Computed values

Task: estimate the HSE06 result for iron bromide (FeBr2) in C2/m, #12 (remark: not the ground state; doubtful).
Answer: calculated energy band gap 2.94 eV

Task: estimate the r2SCAN+D3(BJ)-ATM result for C8H7BrS2 in P-1, #2.
Answer: calculated energy band gap 1.38 eV

Q: What does HSE06@PBE give for ordered Ga0.75Al0.25N in Cm, #8?
A: The calculated energy band gap is 3.71 eV.
Experimentally, Ga0.75Al0.25N (alloy, amorphous) has an optical gap of 4.1 eV (film, from transmission cutoff near 300 nm, UV-visible transmission).

Q: What does r2SCAN give for CaMgPt4 intermetallic in F-43m, #216?
A: The calculated energy band gap is 0.00 eV.

Task: estimate the evGW0@r2SCAN result for BrCl3Cs2Ge in I4mm, #107 (at the lattice parameters of Cs2SnCl3Br).
Answer: calculated energy band gap 3.60 eV

Q: What does r2SCAN give for TaMoNiAl intermetallic in F-43m, #216 (under uniaxial strain of +1.5% in the [001] direction)?
A: The calculated energy band gap is 0.00 eV.

Q: What does HSEsol give for Pt3MoSe6Te2 in Pmm2?
A: The calculated energy band gap is 0.00 eV.

Q: What does HSE06 give for MgNbRh2 intermetallic in Fm-3m, #225 (at the lattice parameters of MgNbFe2)?
A: The calculated energy band gap is 0.00 eV.